{"compound": "Fe3GaB", "space_group": "Pm-3m, No. 221", "system": "ferromagnetic", "method": "SCAN", "remark": "doubtful: it includes the strain energy of another functional's geometry", "heat of formation [eV/atom]": 0.05}
{"compound": "ordered ZnTe0.25Se0.5S0.25", "space_group": "P-42m, No. 111", "method": "GGA-PBEsol", "heat of formation [eV/atom]": -0.60}
{"compound": "beta-TaRu", "method": "PET-OMAD-S (machine-learned potential)", "heat of formation [eV/atom]": -0.30}
{"compound": "HfTiCN", "space_group": "P3m1, No. 156", "method": "PET-OMAD-S (machine-learned potential)", "heat of formation [eV/atom]": -1.27}
{"compound": "Ba3Ti2SnO9", "space_group": "Cmmm", "method": "RPBE", "heat of formation [eV/atom]": -2.72}
{"compound": "Cs2TeCl3Br3", "space_group": "R3m, No. 160", "method": "DFT-LDA", "remark": "doubtful: it includes the strain energy of another functional's geometry", "heat of formation [eV/atom]": -1.46}
{"compound": "BN", "space_group": "P-6m2, No. 187", "method": "DFT-LDA", "heat of formation [eV/atom]": -1.51, "measured": "BN (hexagonal, P63/mmc): formation enthalpy = -59.97 kcal/mol (298 K, fluorine combustion calorimetry)"}
{"compound": "Ga2Al3NAs4", "space_group": "I-4m2, No. 119", "method": "DFT-LDA", "remark": "doubtful: it includes the strain energy of another functional's geometry", "heat of formation [eV/atom]": -0.50}
{"compound": "NdCoAl", "space_group": "Pnma", "method": "GGA-PBE", "heat of formation [eV/atom]": -0.36}
{"compound": "Nb5MoC3N3", "space_group": "P3m1, No. 156", "method": "PET-MAD-S 1.6 (machine-learned potential)", "heat of formation [eV/atom]": -0.82}
{"compound": "L12 NiPt3", "space_group": "Pm-3m, No. 221", "method": "PET-OMat-S (machine-learned potential)", "heat of formation [eV/atom]": -0.07}
{"compound": "ordered Ba0.5Sr0.5ZrO3", "space_group": "Amm2, No. 38", "method": "optB88-vdW", "remark": "doubtful: it includes the strain energy of another functional's geometry", "heat of formation [eV/atom]": -3.79}